Simulation summary

Calculations on a neutral Al-on-Ti antisite (15-fold site) in Ti3AlO (space group Cmcm) (30-atom cell, from the pure elements) with PET-MAD-S 1.6 (machine-learned potential) yield an E_form of 1.18 eV.